DFT results

| Crystal | Symmetry | Case | Theory | Radial distance R of the 4 nearest O atoms from Rh [Å] | Rh–O bond-stretching force constant (4 nearest O neighbours) [eV/Å²] | Distance from Rh to each of its 5th through 6th closest O neighbors [Å] | Rh–O stretching force constant for the 5th to 6th nearest O atoms [eV/Å²] |
|---|---|---|---|---|---|---|---|
| β-Ga2O3 | C2/m | Rh on Ga's site, octahedral Ga site, neutral | HSE | 2.02 | 10.0 | 2.06 | 7.6 |